First-principles data

## AlZnY [P63/mmc]
DFT-PBEsol results
remark: doubtful: the average over energy may be far from the value at the Fermi level itself, and can even change the other way
DOS within ~0.2 eV of EF: 0.612 states/eV per atom

## InAg3Y4 [P4/mmm]
DFT-PBEsol results
enthalpy of formation: -0.4 eV/atom

## La2FePdGe4 [Amm2], spins alternating (100) planes
DFT-r2SCAN results
crystallographic density Dx: 7.334 g/cc
mean nearest-neighbor separation: 2.643 Å

## La4Ge2SSe [Imma], Imma order with 62% unlike pairs
MACE-MPA-0 (machine-learned potential) results
polycrystalline transverse sound velocity: 2.321 km s⁻¹
ΘD (elastic): 250.5 K